Simulation summary

According to HSE06@PBE, a 2D slab of tin diselenide has an ionization energy of 6.50 eV.
At the HSE06 level, a 2D slab of hafnium disulfide shows an ionization energy of 7.00 eV.
At the PBE+D3(BJ) level, a 2D slab of indium monosulfide shows an ionization energy of 6.40 eV.
At the r2SCAN+SOC level, a sheet of MoSe2 shows an ionization energy of 5.41 eV.
According to GGA-PBEsol, a 2D slab of CdSc2Se4 has an ionization energy of 5.44 eV.
At the GGA-PBEsol level, a 2D slab of ZrSSe (+1.5% biaxial strain in its plane) (remark: doubtful) shows an ionization energy of 5.86 eV.
At the r²SCAN level, a 2D slab of germanium monosulfide shows an ionization energy of 5.32 eV.
At the GGA-PBE level, a 2D slab of VAsBr (remark: doubtful) shows an ionization energy of 4.03 eV.
At the GGA-PBEsol level, a 2D slab of Zn2PBr (+1.5% uniaxial strain along a shortest lattice vector) (remark: doubtful) shows an ionization energy of 4.25 eV.
According to r²SCAN, a 2D slab of HfPtS2Te2 (remark: doubtful) has an ionization energy of 4.62 eV.
According to optB86b-vdW, a 2D slab of tin monoselenide has an ionization energy of 4.38 eV.
At the LDA level, a 2D slab of WMoSe4 shows an ionization energy of 5.33 eV.
At the HSE06 level, a 2D slab of GeBi2Te4 (+2% biaxial strain in its plane) (remark: doubtful: the step to a band edge, which was taken from another method's bands, may not hold here) shows an ionization energy of 4.99 eV.
At the GGA-PBEsol level, a 2D slab of PtPI (remark: doubtful) shows an ionization energy of 4.39 eV.
According to r²SCAN, a sheet of InSbTe2Se (remark: doubtful) has an ionization energy of 5.62 eV.
At the PBE+D4 level, a 2D slab of As4S3Se3 (+1% biaxial strain in its plane) (remark: doubtful) shows an ionization energy of 5.31 eV.